| Formula | Space group | Case | Method | Computed band gap [eV] |
|---|---|---|---|---|
| ScInS₃ | P2₁/m | uniaxial strain ε = +1.5% along [010] | HSE06+D3 | 2.82 |
| Al₅N₂PAs₂ | R3m | - | DFT-LDA | 0.00 |